First-principles data

r2SCAN predicts that HfMn2H2 (I-4) has a ρ of 9.01 g/cm3, an energy above the convex hull of competing phases of 93 meV atom⁻¹, an E_coh of 3.73 eV per atom and an electronic density of states at the Fermi level N(EF) of 0.52 per eV per atom. r2SCAN+rVV10 predicts that CoNi2P (Pnma) has a ρ of 7.91 g/cm3, an energy above the convex hull of competing phases of 93 meV atom⁻¹, an E_coh of 4.92 eV per atom and an electronic density of states at the Fermi level N(EF) of 0.38 per eV per atom. r2SCAN gives Ag12Sn19 (P21/m) (no spin) a ρ of 6.79 g/cm3, an E_coh of 3.07 eV per atom and an electronic density of states at the Fermi level N(EF) of 0.167 per eV per atom. r2SCAN+rVV10 predicts that CdSn2Sb2 (I4_1/amd) has a ρ of 5.69 g/cm3, an E_coh of 2.79 eV per atom and an electronic density of states at the Fermi level N(EF) of 0.117 per eV per atom. r2SCAN gives LaHfNbO5 (P2/c) a ρ of 7.40 g/cm3, an energy above the convex hull of competing phases of 136 meV atom⁻¹, an E_coh of 7.22 eV per atom and an electronic density of states at the Fermi level N(EF) of 0.13 per eV per atom. r2SCAN gives Sr4ZnO5 (Pmc2_1) (no spin) a ρ of 5.25 g/cm3 and an E_coh of 4.98 eV per atom. r2SCAN gives Sr2La2Mn3AlSi4B12 (C2) a ρ of 4.45 g/cm3, an E_coh of 5.43 eV per atom and an electronic density of states at the Fermi level N(EF) of 0.217 per eV per atom. r2SCAN gives SrSnO (C2/m) a ρ of 5.30 g/cm3, an energy above the convex hull of competing phases of 82 meV atom⁻¹, an E_coh of 4.53 eV per atom and an electronic density of states at the Fermi level N(EF) of 0.11 per eV per atom. r2SCAN+rVV10 predicts that NaYAu2As2 (Pnnm) has a ρ of 8.59 g/cm3, an energy above the convex hull of competing phases of 60 meV atom⁻¹, an E_coh of 3.97 eV per atom and an electronic density of states at the Fermi level N(EF) of 0.06 per eV per atom. r2SCAN+U gives NiHf2O5 (P-1) a ρ of 9.36 g/cm3 and an energy above the convex hull of competing phases of 50 meV atom⁻¹. r2SCAN+rVV10 predicts that RuO3 (P2_1/c) has a ρ of 5.73 g/cm3, an E_coh of 4.63 eV per atom and an electronic density of states at the Fermi level N(EF) of 0.438 per eV per atom. r2SCAN predicts that CsCuHfS3 (P21/m) has a ρ of 5.27 g/cm3, an energy above the convex hull of competing phases of 10 meV atom⁻¹ and an E_coh of 4.78 eV per atom. r2SCAN+U predicts that YCoMnO5 (C2/c) has a ρ of 5.16 g/cm3 and an energy above the convex hull of competing phases of 123 meV atom⁻¹. r2SCAN gives Y2(CN2)3 (R-3c) a ρ of 2.77 g/cm3, an energy above the convex hull of competing phases of 7 meV atom⁻¹ and an E_coh of 6.37 eV per atom. r2SCAN gives GeRuO4 (P2_12_12) a ρ of 6.70 g/cm3, an energy above the convex hull of competing phases of 78 meV atom⁻¹ and an E_coh of 5.02 eV per atom. r2SCAN predicts that In2Sn3Si2 (P1) has a ρ of 5.27 g/cm3, an energy above the convex hull of competing phases of 74 meV atom⁻¹, an E_coh of 3.34 eV per atom and an electronic density of states at the Fermi level N(EF) of 0.16 per eV per atom. r2SCAN+U gives Au5VO4 (P2/c) (no spin) a ρ of 11.36 g/cm3 and an electronic density of states at the Fermi level N(EF) of 0.208 per eV per atom. r2SCAN+rVV10 gives Pd5As3 (P21/m) a ρ of 9.72 g/cm3, an energy above the convex hull of competing phases of -1 meV atom⁻¹, an E_coh of 4.31 eV per atom and an electronic density of states at the Fermi level N(EF) of 0.37 per eV per atom. r2SCAN gives Ag3RhHfO5 (Cc) a ρ of 8.14 g/cm3, an energy above the convex hull of competing phases of 46 meV atom⁻¹ and an E_coh of 4.89 eV per atom. r2SCAN predicts that SrVN2 (P4/nmm) has a ρ of 4.99 g/cm3, an energy above the convex hull of competing phases of 97 meV atom⁻¹ and an E_coh of 5.27 eV per atom. r2SCAN+rVV10 gives TaCO4 (C2/m) a ρ of 6.64 g/cm3, an energy above the convex hull of competing phases of 140 meV atom⁻¹ and an E_coh of 6.78 eV per atom. r2SCAN gives Cs2SrHgBi2 (Pmc2_1) a ρ of 5.46 g/cm3, an energy above the convex hull of competing phases of 27 meV atom⁻¹ and an E_coh of 2.01 eV per atom. r2SCAN+rVV10 gives B6As (R-3m) a ρ of 3.61 g/cm3, an energy above the convex hull of competing phases of -178 meV atom⁻¹ and an E_coh of 6.05 eV per atom. In experiments on it, the density is 3.583 g/cm³ (boron carbide type, rhombohedral, 300 K, X-ray). r2SCAN gives AlTa3N6 (C2/m) a ρ of 8.91 g/cm3, an energy above the convex hull of competing phases of 70 meV atom⁻¹ and an E_coh of 6.89 eV per atom. r2SCAN+rVV10 predicts that AlAs has a ρ of 3.72 g/cm3 and an E_coh of 4.01 eV per atom. In the lab, AlAs (F-43m) shows a density of 3.76 g/cm³ (zincblende) and a cohesive energy of 178 kcal/mol (four-coordinate structure). r2SCAN predicts that Ta3Fe3BiSb2 (P3m1) has a ρ of 12.19 g/cm3, an energy above the convex hull of competing phases of 109 meV atom⁻¹ and an E_coh of 5.06 eV per atom. r2SCAN predicts that rock salt MnN (Fm-3m) has a ρ of 6.23 g/cm3, an energy above the convex hull of competing phases of -97 meV atom⁻¹, an E_coh of 4.60 eV per atom and an electronic density of states at the Fermi level N(EF) of 0.30 per eV per atom. r2SCAN predicts that MgIn2SiN4 (P2_1/m) has a ρ of 5.24 g/cm3, an energy above the convex hull of competing phases of 349 meV atom⁻¹ and an E_coh of 4.18 eV per atom. r2SCAN+U predicts that WO(BO3) (C2/m) has a ρ of 6.04 g/cm3 and an energy above the convex hull of competing phases of 72 meV atom⁻¹. r2SCAN predicts that CuHfO3 (P21) has a ρ of 8.31 g/cm3, an energy above the convex hull of competing phases of 56 meV atom⁻¹ and an E_coh of 6.29 eV per atom. r2SCAN+rVV10 predicts that NiBBi (P-1) has a ρ of 9.53 g/cm3, an energy above the convex hull of competing phases of 101 meV atom⁻¹, an E_coh of 4.66 eV per atom and an electronic density of states at the Fermi level N(EF) of 0.36 per eV per atom. r2SCAN+rVV10 predicts that BiCu4O4 (P-1) has a ρ of 7.73 g/cm3, an energy above the convex hull of competing phases of 78 meV atom⁻¹, an E_coh of 4.14 eV per atom and an electronic density of states at the Fermi level N(EF) of 0.19 per eV per atom.